Simulation summary

cubic ordered Hf$_{0.25}$Ti$_{0.75}$N (Pm-3m)
functional: HSE06
calculated band gap: 0.0 eV

cubic CuRh$_{2}$Zr (Fm-3m)
functional: optB86b-vdW
calculated band gap: 0.0 eV

In6AsSb5 (Pmm2), on the lattice of Ga6AsSb5
functional: r2SCAN50
calculated band gap: 3.1 eV

tetragonal Ba$_{2}$F$_{2}$OSe$_{2}$V$_{2}$ (I4/mmm), uniaxial strain ∥ [100]: -1.5%
functional: PBEsol
remark: not the ground state; doubtful
calculated band gap: 0.0 eV

Sr3Sc4O9 (R-3m)
functional: HSE06
calculated band gap: 4.1 eV

tetragonal BeO (P4$_{2}$/mnm), +1.2% biaxial strain parallel to (001)
functional: LMBJ
calculated band gap: 9.4 eV
observed: unstrained BeO (P63mc): band gap 10.5 eV (300 K, average over anisotropy)

Ga₂TeSSe (Cc, no. 9)
functional: HSE06
calculated band gap: 2.5 eV

trigonal Al$_{2}$AsBi$_{3}$Ga$_{2}$ (P3m1), same cell size and shape as Ga$_{2}$Al$_{2}$AsSb$_{3}$
functional: rev-vdW-DF2
calculated band gap: 0.0 eV

rhombohedral Al$_{3}$BPSb$_{3}$ (R3m)
functional: PBEsol
calculated band gap: 0.0 eV

monoclinic AsBrCdS$_{2}$ (C2/m)
functional: r2SCAN+D4
calculated band gap: 1.3 eV

trigonal HgS$_{6}$Te$_{2}$Zn$_{7}$ (P3m1), +1% biaxial strain parallel to (0001)
functional: TPSSh
calculated band gap: 0.9 eV

cubic PtV (Pm-3m), same cell size and shape as VRu
functional: BLYP
calculated band gap: 0.0 eV